[DFT-r2SCAN] h-BN (space group P6₃/mmc), B antisite on the N site (B_N), net spin moment: 1 μB for charge -1, 0 μB for charge -2: mass-weighted displacement ΔQ between charge states -1 and -2 = 2.85 amu^½ Å, max. atomic displacement, -1/-2 = 0.64 Å
[DFT-r2SCAN] wurtzite AlN, Sb substitutional on N (Sb_N), net spin moment: 1 μB for charge +1, 0 μB for charge 0: mass-weighted displacement ΔQ between charge states +1 and 0 = 1.51 amu^½ Å, max. atomic displacement, +1/0 = 0.19 Å